Calculated properties

We ran r2SCAN meta-GGA on Cr2RhIr in Cmmm and found that its ε_2^inter(3 eV) is 25 and its ε_2^inter(5 eV) is 7.2.
We ran r2SCAN shifted to the HSE06 gap on Zn2VIO7 in Pc and found that its direct absorption onset at α = 1 μm⁻¹ is 4.26 eV, its calculated E_onset − E_g is 0.02 eV, its direct absorption onset at α = 10 μm⁻¹ is 4.62 eV, its linear absorption coefficient (direct transitions, 589 nm) is 0.00 per μm and its photovoltaic efficiency limit of a 0.5 μm film from direct optical transitions is 0.0 %.